Simulation summary

amorphous InGaZnO4 with a low mass density of 4.75 g cm⁻³, O atom (neighbours Ga at 1.84 Å (which has 3 O), In at 2.12 Å (5 O), In at 2.13 Å (6 O); 2.94 Å from the defect) at an O vacancy (charge 0; the missing O was bonded to 2 Ga and 1 Zn; nearest metals Zn at 1.3 Å, Ga at 1.6 Å, Ga at 1.7 Å, Ga at 3.5 Å and In at 3.8 Å) | HSE06 ΔSCF on r²SCAN geometries (remark: not checked against measurements; a learned potential made the glass) | core-level O 1s binding-energy shift (relative to its element's mean in the defect-free film) -0.11 eV